{"formula": "the gas-phase dissociative ionization e⁻ + GeH2(OH2) → GeH(OH2)⁺ + H + 2 e⁻", "xc": "ωB97M-V//ωB97X-D3(BJ)", "remark": "not checked against measurements", "thermochemical reaction threshold ΔE(0 K) [eV]": 9.35}
{"formula": "amorphous In-Ga-Zn oxide (In:Ga:Zn = 5:1:6)", "case": "O atom (bonded to 3 In; 2.93 Å from the defect) at interstitial H (charge -1; as H on metal; nearest metals In at 1.9 Å, Zn at 1.9 Å, Zn at 3.0 Å, In at 3.1 Å and In at 3.3 Å)", "xc": "HSE06 on r2SCAN geometries", "remark": "such values missed their lab check; a learned potential made the glass; usually not the lowest form at this charge", "¹⁷O quadrupole coupling constant (C_Q) [MHz]": 2.20}
{"formula": "the gas-phase dissociative electron attachment e⁻ + MnCl2 → MnCl + Cl⁻", "xc": "PBE0-D3(BJ)//ωB97X-D3(BJ)", "remark": "not checked against measurements", "thermochemical reaction threshold ΔE(0 K) [eV]": 0.96}
{"formula": "loss of one H atom from adsorbed SiH2CH2CHCH2 to the Co/Si-terminated CoSi(100) surface, leaving SiHCH2CHCH2* and H*", "xc": "harmonic transition-state theory on r2SCAN+rVV10//rev-vdW-DF2", "remark": "the same calculation in rev-vdW-DF2 missed its lab check on barriers; the slab's lower magnetic state isn't used", "log10 of the forward rate coefficient in s⁻¹ at 200 °C": 10.4, "log10 of the forward rate coefficient in s⁻¹ at 300 °C": 11.0, "log10 of the forward rate coefficient in s⁻¹ at 400 °C": 11.4}
{"formula": "coincidence interface of Cu(001) with TiN(001)", "case": "matched at 13:9 surface cells, rotated by 33.7°, TiN strained by 1.5% and 1.5%", "xc": "RPBE", "remark": "not checked against measurements; an idealized interface", "energy per unit area to cleave the Cu just behind its interfacial layer [J m⁻²]": 2.00}
{"formula": "wurtzite AlN with Mg on 8.33% of the cation sites and O on 8.33% of the anion sites", "case": "stress-free, one quasi-random Al44Mg4N44O4 cell, uniform polarization reversal through the layered hexagonal structure", "xc": "r2SCAN", "spontaneous polarization Ps (half the switched charge along c) [μC/cm²]": 128.5}
{"formula": "the Σ3 (11-1)/(-1-15)[1-10] asymmetric tilt grain boundary in diamond-cubic Si", "xc": "r2SCAN", "remark": "not checked against measurements; a lower structure may exist", "ideal work of separation [J m⁻²]": 2.50}
{"formula": "underdense amorphous InGaZnO4 of density 4.75 g/cm³", "case": "O atom (bonded to 2 In and 1 Ga; 3.12 Å from the defect) at an O vacancy holding one H (charge +1; as H on metal; the missing O was bonded to 2 In and 1 Ga; nearest metals Ga at 1.8 Å, In at 2.3 Å, In at 2.7 Å, Zn at 3.2 Å and In at 3.5 Å)", "xc": "r2SCAN", "remark": "not checked against measurements; a learned potential made the glass; without the cell's charged background, about 0.2 eV higher per unit of positive charge; with the core hole its sign may differ", "initial-state O 1s binding energy relative to the average for oxygen in the defect-free film [eV]": 0.77, "initial-state chemical shift of the O 1s XPS binding energy from the same atom's defect-free value [eV]": 0.33}
{"formula": "Ca3Ga5", "sg": "Cmcm", "case": "r2SCAN structure, axes a < b < c", "xc": "r2SCAN+SOC + Boltzmann transport with a constant mean free path", "remark": "not checked against measurements", "three-axis-averaged transverse orbital Δρ/ρ(0) at Bℓ = 100 T nm (ℓ the mean free path) [%]": 2.2, "three-axis-averaged transverse orbital Δρ/ρ(0) at Bℓ = 1000 T nm (ℓ the mean free path) [%]": 67, "orbital Δρ∥/ρ0 averaged over three axes at Bℓ = 100 T·nm [%]": 0.64, "orbital Δρ∥/ρ0 averaged over three axes at Bℓ = 1000 T·nm [%]": 10}
{"formula": "Sn2Ag2Ba", "sg": "I4/mmm", "case": "r2SCAN structure", "xc": "LAK", "Fermi velocity averaged over the Fermi surface [×10⁵ m/s]": 9.00}
{"formula": "amorphous InGaO_x (In/Ga = 1/2)", "case": "O atom (bonded to 2 In and 1 Ga at 1.83 to 2.09 Å), defect-free, quenched sample 2", "xc": "HSE06 on r2SCAN geometries", "remark": "such values missed their lab check; a learned potential made the glass", "¹⁷O quadrupole coupling constant (C_Q) [MHz]": 4.57}
{"formula": "amorphous Ta2O5 with 4.7×10¹⁴ OH/cm²", "case": "reaction O-H* + Ru(tmm)(CO)3 → O-Ru(CO)3(tmm·H)* (Ru(tmm)(CO)3 = tricarbonyl(trimethylenemethane)ruthenium) at a full inhibitor layer of trimethoxy(propyl)silane (bound by Si(nPr)(OMe)3 + H* → SiC5H13O2* + CH4O; 1.6 per nm²), 1.27 nm² cell, gas at 10 Pa", "xc": "transition-state theory on optB88-vdW//r2SCAN+rVV10", "remark": "not checked against measurements; a higher saddle may lie on the way; an unconfirmed saddle; one patch of a glass that a learned potential made; the slab has a lower form; with estimated vibrations", "Arrhenius activation energy Ea with the adsorbed state as initial state, T = 250 °C [eV]": 1.42, "log10[k(250 °C)/s⁻¹] for the adsorbed precursor state reacting": -0.4, "log10 of the rate constant of the reverse reaction in s⁻¹ at 250 °C": 1.4, "log10 of the gross forward rate per site in s⁻¹ at 250 °C, not corrected for the reverse reaction": -6.3}